First-principles data

Crystal; Space group; Case; Functional; Result
Al6 Be2 O11; P-1; -; hybrid DFT (HSE06); computed E_gap 7.84 eV
Ba7 Cu3 Nb4 O21; R3; double counting: following, bands: pbesol, kelvin: 600; PBEsol+DMFT at 600 K, paramagnetic; "band gap of the paramagnetic state from DMFT 0.0 eV; ratio of the DMFT effective mass to the band mass 2.22; DMFT Sommerfeld coefficient C_el/T per formula unit 80.6 mJ/(mol K²); largest long-lived local moment along one axis in paramagnetic DMFT 0.41 μB; largest unscreened (instantaneous) local moment along one axis within DMFT 0.97 μB"
S4 Sn2 Zr1; C2/m; -; hybrid DFT (HSE06); "computed smallest direct band-gap energy E_g,dir 0.80 eV; computed E_g (with SOC) 0.60 eV"
PuNi3-type PrNi3; -; -; DFT (r2SCAN); "ρ 8.82 g/cm^3; formation energy with respect to competing phases 5 meV atom⁻¹; DOS(E_F) 0.73 per eV per atom"